bond cleavage in Mo(NH2)(OH)* yielding MoO(NH2)* and H* on the Mo/N-terminated (001) facet of β-phase Mo2N by rev-vdW-DF2 (remark: this method missed its lab check; the program warned about an electronic state) → activation barrier relative to the adsorbed reactant 0.77 eV
loss of one H atom from adsorbed SiHF to the Rh(111) surface, leaving SiF* and H* by r2SCAN+rVV10//rev-vdW-DF2 (remark: the same calculation in rev-vdW-DF2 missed its lab check; the saddle is mainly another motion than the bond's breaking; the slab's lower magnetic state isn't used) → activation barrier relative to the adsorbed reactant 0.00 eV
CH2C(C)CHCHC* → CHCHC* + CH2CC* step on the ScSi(010) slab with Sc and Si in its terminating layer (bulk axis order c < a < b) by RPBE//rev-vdW-DF2 → activation barrier relative to the adsorbed reactant 1.41 eV
the reaction CH2CCHCCH* → CH2CCHC* + CH* on Ni/Si-terminated NiSi(010) (axes b < a < c) by rev-vdW-DF2 (remark: this method missed its lab check) → activation barrier relative to the adsorbed reactant 1.66 eV, E_TS relative to the gas-phase reactant -2.82 eV